a-InGaZnO$_4$ obtained at a quenching rate of 3 K ps⁻¹, O atom (bonded to 4 In; 3.84 Å from the defect) at interstitial H (charge +1; as a hydroxyl; nearest metals In at 2.6 Å, Zn at 2.6 Å, In at 2.6 Å, Ga at 2.7 Å and Zn at 2.9 Å) by DFT-r2SCAN (remark: not checked against measurements; a learned potential made the glass; includes a lasting rearrangement of the glass; without the cell's charged background, about 0.2 eV higher per unit of positive charge; with the core hole its sign may differ) → O 1s binding energy shift without final-state effects, relative to the O average in the defect-free film 0.77 eV, O 1s binding energy shift without final-state effects, relative to the same atom in the absence of the defect -0.01 eV